Simulation summary

compound, symmetry, system, functional, remark, result, measured
Pb-Sn compound PbSn3, "P-4m2, #115", -, r²SCAN+rVV10, -, "intermediate-to-maximum principal plasma frequency ratio 1; flat-surface absorptance averaged over the solar spectrum 53 %; T_vis (daylight, 10 nm thick film) 31 %; plasmonic figure of merit −ε′/ε″ at 1550 nm 0.00; reflectance at 1550 nm 54 %; reflectance contrast between polarisations at 1550 nm 1 points", -
scandium iridium silicide ScIr2Si2, "I4/mmm, #139", -, r2SCAN meta-GGA, -, "Fermi velocity (RMS average) 5.51 10⁵ m/s; ħω_p,a 3.91 eV; ħω_p,b 3.91 eV; ħω_p,c 5.44 eV", -
ordered Sn0.5Ge0.5O2, "I41md, #109", -, BSE on r²SCAN, -, linear dichroism at the O 1s absorption edge 1.97 Mb; BSE depth of the lowest-energy O K-edge XAS peak below the CBM -2.2 eV, -
gadolinium aluminum oxide Gd3AlO, "Pm-3m, #221", (221)-oriented surface, r2SCAN meta-GGA, -, vacuum work function 3.14 eV, -
niobium carbide Nb3C2, "Fddd, #70", -, r²SCAN+rVV10, -, E_f -0.65 eV/atom, -
HfZr2Co9, R-3m, -, r²SCAN+DMFT at 600 K with a fixed double counting, -, relative change in ρ at one-tenth of the assumed scattering rate 65 %, -
hafnium titanium germanide HfTi2Ge, "Cmcm, #63", -, linear response in r²SCAN, -, electron-phonon mass enhancement parameter λ 0.39, -
lutetium zinc gallium oxide LuZnGaO4, "R3m, #160", -, r²SCAN0, -, static k value 11.4, -
bismuth sulfide Bi2S3, "Pnma, #62", -, r2SCAN meta-GGA, -, optical dielectric constant calculated with r2SCAN 12.82, electronic permittivity = 10.9 (orthorhombic)
nickel aluminum germanide Ni2AlGe3, "P-4m2, #115", spin-orbit: if heavy, r2SCAN meta-GGA, -, "phonon-limited resistivity at 300 K along the most conductive direction (r2SCAN, with any spin-orbit correction) 10.67 μΩ-cm; ratio of worst-direction to best-direction resistivity in r2SCAN, after any SOC correction 1.31; electrical resistivity due to phonon scattering at 77 K in the Ziman approximation, using r2SCAN with any correction for spin-orbit interaction 1.61 μΩ-cm; temperature coefficient of the phonon-limited resistivity at 300 K (r2SCAN, with any spin-orbit correction) 0.371 % per K; Drude relaxation time at 300 K (r2SCAN, with any spin-orbit correction) 12.6 fs; Drude plasma frequency from r2SCAN, SOC-corrected where applicable 5.79 eV", -
zinc chromium selenide ZnCr5Se8, "C2/m, #12", -, r2SCAN meta-GGA, -, net spin moment 1.14 μB/atom, -
yttrium germanide Y5Ge6, "Cmmm, #65", -, "r²SCAN, for the best-conducting or the mean polarisation", above a zero of ε1 at 1.54 eV that is too damped to count, Epl of the lowest plasmon mode (best-conducting or average polarization) 15.20 eV, -